Calculated properties

Al₃BP₄ (#215) / GGA-PBEsol / maximum phonon frequency at Γ (simulation cell) 581.2 cm-1 / mixing energy relative to BP and AlP in the F4̄3m structure 159.1 meV atom⁻¹
ordered PbHf₀.₂₅Zr₀.₂₅Ti₀.₅O₃ (#107) / MACE-MPA-0+D3(BJ) (machine-learned potential) / maximum phonon frequency at Γ (simulation cell) 817.9 cm-1 / mixing energy relative to Pb₂ZrTiO₆ and Pb₂HfTiO₆ in the P4mm structure 0.737 meV atom⁻¹
YLuNi₂Sb₂ (#115) / PET-OMat-S (machine-learned potential) / maximum phonon frequency at Γ (simulation cell) 205.7 cm-1 / mixing energy relative to LuNiSb and YNiSb in the F4̄3m structure 1.777 meV atom⁻¹
Bi₂SeS₂ (#62) / PET-OMat-S (machine-learned potential) / maximum phonon frequency at Γ (simulation cell) 274.8 cm-1
RbSbO3 (Pm-3m) / GGA-PBEsol / maximum phonon frequency at Γ (simulation cell) 739.8 cm-1
In2AlP2As (I-4m2) / GGA-PBEsol / maximum phonon frequency at Γ (simulation cell) 394.6 cm-1
ordered Al₀.₇₅Ga₀.₂₅As (#215) / GGA-PBEsol / maximum phonon frequency at Γ (simulation cell) 371.6 cm-1 / mixing energy relative to GaAs and AlAs in the F4̄3m structure 3.185 meV atom⁻¹
In2SbP (P-4m2) / MACE-MPA-0+D3(BJ) (machine-learned potential) / maximum phonon frequency at Γ (simulation cell) 294.1 cm-1 / mixing energy relative to InSb and InP in the F4̄3m structure 33.23 meV atom⁻¹
Sb₂Ga₂YN₅ (#119) / PET-OMAD-S (machine-learned potential) / maximum phonon frequency at Γ (simulation cell) 544.1 cm-1
Na₄Li₂CdBr₈ (#139) / GGA-PBEsol / maximum phonon frequency at Γ (simulation cell) 241.8 cm-1
YInHf2O7 (C2) / SevenNet-0 (machine-learned potential) / maximum phonon frequency at Γ (simulation cell) 837.7 cm-1
GeHf₃Si₂N₈ (#6) / PET-OMat-S (machine-learned potential) / maximum phonon frequency at Γ (simulation cell) 936.4 cm-1